Computed values

HSE12s predicts that PdPtTe$_3$Se (space group P3m1, trigonal) has a theoretical VBM–CBM gap of 0.00 eV.